DFT results

formula; space group; method; remark; net magnetization [μ_B/atom]
Sc₃MgCo₈; No. 160; r2SCAN; -; 0.8
orthorhombic lanthanum rhodate; -; r2SCAN; -; 0.0
orthorhombic CaVO3; Pnma; r2SCAN; -; 0.2
PrTiN₂; No. 166; r2SCAN; 4f moments left out; 0.0
Li2SO4·H2O; P21; r2SCAN; -; 0.0
HgPt₃O₆; No. 65; r2SCAN; -; 0.0
magnesium hexafluorotitanate; No. 148; r2SCAN; -; 0.0
CaLaPt; No. 123; r2SCAN; -; 0.0
NbMn2NiAs2; Pmc21; r2SCAN; -; 0.0
ScBC; No. 63; r2SCAN; -; 0.0
ordered Hg₀.₅Cd₀.₅O; No. 12; r2SCAN+rVV10; -; 0.0
Ag₃Zr₂F₁₄; No. 12; r2SCAN; -; 0.0
Fe₁₁Si₅; No. 221; OFR2; -; 0.8
ZrIrAs; No. 62; r2SCAN; -; 0.0
LaAsTe; Pnma; r2SCAN; -; 0.0
quartz-type germanium dioxide; -; r2SCAN; -; 0.0